crystal  system  method  remark  log10[uptake rate on W(110) / uptake rate on SiO2] at 150 °C  log10[uptake rate on W(110) / uptake rate on SiO2] at 250 °C  log10[uptake rate on W(110) / uptake rate on SiO2] at 350 °C
bare W(110) surface relative to amorphous SiO2 with 4.1 OH nm⁻²  initial uptake of tetrakis(dimethylamido)zirconium with no inhibitor, at 10 Pa precursor  transition-state theory on rev-vdW-DF2//r2SCAN+rVV10 (no better than guessing on published processes)  this method missed its lab check on sticking probabilities; first steps on ideal surfaces, not a film's selectivity; one patch of a glass that a learned potential made; the slab has a lower form; this approach missed its lab check on selectivity; uptake on SiO2 may be too high; uptake on W(110) may be too high  0.0  0.0  0.0